the reactant complex of the gas-phase protolysis Nb(CH3O)5 + N2H4 → Nb(NH2NH)(CH3O)4 + CH3OH (singlet) was studied in ωB97X-D3(BJ), where its entropy relative to the separated reactants at 298 K and 1 bar equals -177.3 J/(mol K) and its Hirshfeld partial charge summed over the first reactant's atoms equals -0.17 e.

the product complex of the vapor-phase ligand redistribution GeCl3CH2CH3 + Zn(C2H5)2 → GeCl2(CH2CH3)2 + Zn(C2H5)Cl (S = 0) was studied in ωB97X-D3(BJ), where its entropy relative to the separated reactants at 298 K and 1 bar equals -178.2 J/(mol K), its chlorine–zinc interatomic distance (shorter additional reactant–reactant bond) equals 2.87 angstrom, its Cl-Zn Mayer bond index for the shorter of the additional bonds between the reactant fragments equals 0.13, its r(Cl-Zn) for the longer additional inter-reactant bond equals 2.89 angstrom, its Cl-Zn Mayer bond index for the longer of the additional bonds between the reactant fragments equals 0.12 and its Hirshfeld partial charge summed over the first reactant's atoms equals -0.16 e.

the reactant-side complex (gas-phase silylation, ScBr3 + Si2Cl6 → Sc(SiCl3)Br2 + SiBrCl3) (S = 0) was studied in ωB97X-D3(BJ), where its entropy relative to the separated reactants at 298 K and 1 bar equals -165.7 J/(mol K), its length of the additional Sc-Cl bond between the two reactants equals 2.59 angstrom, its Mayer bond order of the extra scandium–chlorine bond connecting the two reactant fragments equals 0.40 and its Hirshfeld partial charge summed over the first reactant's atoms equals -0.29 e.

the gas-phase CrO2Cl2 + CH3 abstraction product complex before separation into CrO2Cl and CH3Cl (doublet spin state) was studied in ωB97X-D3(BJ), where its entropy relative to the separated reactants at 298 K and 1 bar equals -124.1 J/(mol K), its Hirshfeld partial charge summed over the first reactant's atoms equals -0.22 e and its net spin population on the first reactant fragment equals 0.99.

Within ωB97X-D3(BJ), the product complex of the gas-phase ligand exchange Rh(hfac)(CO)2 + AlH(CH3)2 → RhH(CO)2 + Al(hfac)(CH3)2 (singlet; hfac: hexafluoroacetylacetonate) is found to have an entropy relative to the separated reactants at 298 K and 1 bar of -189.2 J/(mol K), a length of the additional Rh-Al bond between the two reactants of 2.39 angstrom, a Mayer bond order of the extra rhodium–aluminum bond connecting the two reactant fragments of 0.53, a length of the additional Rh-C bond between the two reactants of 2.13 angstrom, a Mayer bond order of the extra rhodium–carbon bond connecting the two reactant fragments of 0.68 and a Hirshfeld partial charge summed over the first reactant's atoms of 0.00 e.

the product complex of the gas-phase abstraction Cu(P(CH3)3)(acac) + O → Cu(CH3C(O)CHC(CH2)O)(P(CH3)3) + OH (triplet; acac: acetylacetonate) was studied in ωB97X-D3(BJ), where its entropy relative to the separated reactants at 298 K and 1 bar equals -139.1 J/(mol K), its length of the additional Cu-O bond between the two reactants equals 1.87 angstrom, its Mayer bond order of the extra copper–oxygen bond connecting the two reactant fragments equals 0.84, its Hirshfeld partial charge summed over the first reactant's atoms equals 0.50 e and its net spin population on the first reactant fragment equals 1.86.

the pre-reactive complex of the abstraction WO2Cl2 + GeH3 → WO2Cl + GeH3Cl in the gas phase (doublet spin state) was studied in ωB97X-D3(BJ), where its entropy relative to the separated reactants at 298 K and 1 bar equals -143.8 J/(mol K), its length of the additional W-Ge bond between the two reactants equals 2.80 angstrom, its Mayer bond order of the extra tungsten–germanium bond connecting the two reactant fragments equals 0.45, its Hirshfeld partial charge summed over the first reactant's atoms equals -0.20 e and its net spin population on the first reactant fragment equals 0.54.

the reactant-side complex in the gas-phase protolytic ligand exchange RhCl3 + CH3CH(CH3)OH → Rh(CH3CH(CH3)O)Cl2 + HCl (S = 0) was studied in ωB97X-D3(BJ) (remark: a ground state's spin is unsure), where its entropy relative to the separated reactants at 298 K and 1 bar equals -173.6 J/(mol K).

the reactant complex (RC) of the protolysis MoF5(g) + HCOOH(g) → Mo(HCOO)F4(g) + HF(g) (doublet spin state) was studied in ωB97X-D3(BJ), where its entropy relative to the separated reactants at 298 K and 1 bar equals -179.2 J/(mol K), its Hirshfeld partial charge summed over the first reactant's atoms equals -0.16 e and its net spin population on the first reactant fragment equals 0.98.

Within ωB97X-D3(BJ), the reactant complex (RC) of the protolysis Nb(NH2)2F3(g) + NH3(g) → Nb(NH2)3F2(g) + HF(g) (S = 0) is found to have an entropy relative to the separated reactants at 298 K and 1 bar of -140.7 J/(mol K) and a Hirshfeld partial charge summed over the first reactant's atoms of -0.22 e.

Within ωB97X-D3(BJ), the reactant complex of the gas-phase oxidative addition RhCl(PF3) + CH3OH → RhH(CH3O)Cl(PF3) (triplet) is found to have an entropy relative to the separated reactants at 298 K and 1 bar of -136.3 J/(mol K), a Hirshfeld partial charge summed over the first reactant's atoms of -0.10 e and a net spin population on the first reactant fragment of 1.93.

Within ωB97X-D3(BJ), the reactant complex (RC) of the protolysis TaBr4F(g) + HF(g) → TaBr3F2(g) + HBr(g) (S = 0) is found to have an entropy relative to the separated reactants at 298 K and 1 bar of -120.0 J/(mol K) and a Hirshfeld partial charge summed over the first reactant's atoms of -0.12 e.

Within ωB97X-D3(BJ), the reactant complex of the gas-phase oxidative addition TaHCp2 + HF → TaH2Cp2F (triplet state) is found to have an entropy relative to the separated reactants at 298 K and 1 bar of -116.1 J/(mol K), a Hirshfeld partial charge summed over the first reactant's atoms of 0.14 e and a net spin population on the first reactant fragment of 1.97.

the reactant complex (RC) of the protolysis Al(CH3)ClF(g) + HF(g) → AlClF2(g) + CH4(g) (S = 0) was studied in ωB97X-D3(BJ), where its entropy relative to the separated reactants at 298 K and 1 bar equals -129.5 J/(mol K) and its Hirshfeld partial charge summed over the first reactant's atoms equals -0.17 e.

the product complex of the vapor-phase ligand redistribution TaH3(CH3O)2 + AlH3 → TaH4(CH3O) + AlH2(CH3O) (S = 0) was studied in ωB97X-D3(BJ), where its entropy relative to the separated reactants at 298 K and 1 bar equals -160.3 J/(mol K), its length of the additional Ta-Al bond between the two reactants equals 2.95 angstrom, its Mayer bond order of the extra tantalum–aluminum bond connecting the two reactant fragments equals 0.19 and its Hirshfeld partial charge summed over the first reactant's atoms equals 0.08 e.

Within ωB97X-D3(BJ), the reactant complex of the gas-phase protolysis WOF4 + H2O2 → WO(OOH)F3 + HF (singlet) is found to have an entropy relative to the separated reactants at 298 K and 1 bar of -149.0 J/(mol K) and a Hirshfeld partial charge summed over the first reactant's atoms of -0.16 e.

Within ωB97X-D3(BJ), the pre-reactive complex of the abstraction TaCl5 + GeH3 → TaCl4 + GeH3Cl in the gas phase (doublet spin state) is found to have an entropy relative to the separated reactants at 298 K and 1 bar of -133.0 J/(mol K), a length of the additional Ta-Ge bond between the two reactants of 2.93 angstrom, a Mayer bond order of the extra tantalum–germanium bond connecting the two reactant fragments of 0.45, a Hirshfeld partial charge summed over the first reactant's atoms of -0.13 e and a net spin population on the first reactant fragment of 0.45.

the product complex of the gas-phase silylation V(N(CH3)2)4 + SiH4 → V(N(CH3)2)3(SiH3) + HN(CH3)2 (doublet) was studied in ωB97X-D3(BJ), where its entropy relative to the separated reactants at 298 K and 1 bar equals -144.8 J/(mol K), its Hirshfeld partial charge summed over the first reactant's atoms equals 0.06 e and its net spin population on the first reactant fragment equals 1.03.

an intermediate complex in the ligand exchange VOCl3 + AlI3 → VOCl2I + AlClI2 in the gas phase (singlet spin state, old bonds retained alongside the new) was studied in ωB97X-D3(BJ), where its entropy relative to the separated reactants at 298 K and 1 bar equals -168.9 J/(mol K) and its Hirshfeld partial charge summed over the first reactant's atoms equals -0.04 e.

Within ωB97X-D3(BJ), the exit-channel complex of the protolysis PtF6(g) + N2H4(g) → Pt(NH2NH)F5(g) + HF(g) (triplet state) is found to have an entropy relative to the separated reactants at 298 K and 1 bar of -117.6 J/(mol K), a Hirshfeld partial charge summed over the first reactant's atoms of -0.49 e and a net spin population on the first reactant fragment of 1.03.

Within ωB97X-D3(BJ), the initial complex of SiH3I with AlH3 on the gas-phase ligand-exchange pathway to SiH4 + AlH2I (S = 0) is found to have an entropy relative to the separated reactants at 298 K and 1 bar of -115.9 J/(mol K) and a Hirshfeld partial charge summed over the first reactant's atoms of 0.25 e.

the product complex of the vapor-phase ligand redistribution HfH(CH3O)3 + AlH3 → HfH2(CH3O)2 + AlH2(CH3O) (S = 0) was studied in ωB97X-D3(BJ), where its entropy relative to the separated reactants at 298 K and 1 bar equals -164.5 J/(mol K), its length of the additional O-Al bond between the two reactants equals 1.85 angstrom, its Mayer bond order of the extra oxygen–aluminum bond connecting the two reactant fragments equals 0.61 and its Hirshfeld partial charge summed over the first reactant's atoms equals 0.16 e.

Within ωB97X-D3(BJ), the product complex of the gas-phase ligand exchange TiHCpCl2 + SiH4 → TiH2CpCl + SiH3Cl (S = 0) is found to have an entropy relative to the separated reactants at 298 K and 1 bar of -149.9 J/(mol K), a length of the additional Ti-Si bond between the two reactants of 2.66 angstrom, a Mayer bond order of the extra titanium–silicon bond connecting the two reactant fragments of 0.48, a length of the additional Ti-H bond between the two reactants of 1.76 angstrom, a Mayer bond order of the extra titanium–hydrogen bond connecting the two reactant fragments of 0.41 and a Hirshfeld partial charge summed over the first reactant's atoms of -0.03 e.

Within ωB97X-D3(BJ), the reactant complex of the gas-phase abstraction Cu(P(CH3)3)(acac) + Cl → Cu(CH3C(O)CHC(CH2)O)(P(CH3)3) + HCl (doublet; acac: acetylacetonate) is found to have an entropy relative to the separated reactants at 298 K and 1 bar of -130.0 J/(mol K), a length of the additional Cu-Cl bond between the two reactants of 2.23 angstrom, a Mayer bond order of the extra copper–chlorine bond connecting the two reactant fragments of 0.79, a Hirshfeld partial charge summed over the first reactant's atoms of 0.42 e and a net spin population on the first reactant fragment of 0.87.

Within ωB97X-D3(BJ), an intermediate of the gas-phase ligand exchange TiF4 + Ga(CH3)3 → Ti(CH3)F3 + Ga(CH3)2F (singlet, with both the old and the new bonds) is found to have an entropy relative to the separated reactants at 298 K and 1 bar of -160.3 J/(mol K) and a Hirshfeld partial charge summed over the first reactant's atoms of -0.21 e.

Within ωB97X-D3(BJ), the initial complex of ReF6 with Al(C2H5)3 on the gas-phase ligand-exchange pathway to Re(C2H5)F5 + Al(C2H5)2F (doublet spin state) is found to have an entropy relative to the separated reactants at 298 K and 1 bar of -150.5 J/(mol K), a Hirshfeld partial charge summed over the first reactant's atoms of 0.22 e and a net spin population on the first reactant fragment of 1.00.

Within ωB97X-D3(BJ), the reactant complex of the gas-phase ligand exchange Co(tmeda)Cl2 + SiH2Cl2 → CoH(tmeda)Cl + SiHCl3 (quartet; tmeda: tetramethylethylenediamine) is found to have an entropy relative to the separated reactants at 298 K and 1 bar of -162.3 J/(mol K), a Hirshfeld partial charge summed over the first reactant's atoms of 0.04 e and a net spin population on the first reactant fragment of 2.99.

Within ωB97X-D3(BJ), a gas-phase oxidative-addition intermediate (reactants RhCl3 + GeH4, product RhH(GeH3)Cl3) (singlet spin state, old bonds retained alongside the new) (remark: a ground state's spin is unsure) is found to have an entropy relative to the separated reactants at 298 K and 1 bar of -136.7 J/(mol K).

Within ωB97X-D3(BJ), the reactant complex of the gas-phase protolysis MoO2(acac)2 + HCl → MoO2(acac)Cl + Hacac (singlet; Hacac: acetylacetone (enol), acac: acetylacetonate) is found to have an entropy relative to the separated reactants at 298 K and 1 bar of -129.8 J/(mol K) and a Hirshfeld partial charge summed over the first reactant's atoms of 0.06 e.

Within ωB97X-D3(BJ), the initial complex of RhH2Cl with SiH4 on the gas-phase ligand-exchange pathway to RhH3 + SiH3Cl (S = 0) is found to have an entropy relative to the separated reactants at 298 K and 1 bar of -128.7 J/(mol K), a length of the additional Rh-Si bond between the two reactants of 2.37 angstrom, a Mayer bond order of the extra rhodium–silicon bond connecting the two reactant fragments of 0.71 and a Hirshfeld partial charge summed over the first reactant's atoms of -0.03 e.

the exit-channel complex of the protolysis Al(CH3)2Cl(g) + HBr(g) → Al(CH3)2Br(g) + HCl(g) (S = 0) was studied in ωB97X-D3(BJ), where its entropy relative to the separated reactants at 298 K and 1 bar equals -127.3 J/(mol K) and its Hirshfeld partial charge summed over the first reactant's atoms equals 0.11 e.

the reactant-side complex in the gas-phase protolytic ligand exchange TaF5 + CH3C(O)OH → Ta(CH3C(O)O)F4 + HF (S = 0) was studied in ωB97X-D3(BJ), where its entropy relative to the separated reactants at 298 K and 1 bar equals -166.4 J/(mol K) and its Hirshfeld partial charge summed over the first reactant's atoms equals -0.25 e.